{"formula": "periodic (001) heterostructure of alternating SrTiO3 and LaScO3 perovskite layers", "case": "1 and 1 cation planes in turn, stress-free", "xc": "GGA-PBEsol", "remark": "not checked against measurements", "total energy relative to the perovskite end members (0.5 SrTiO3 + 0.5 LaScO3) [meV per formula unit]": 80.9}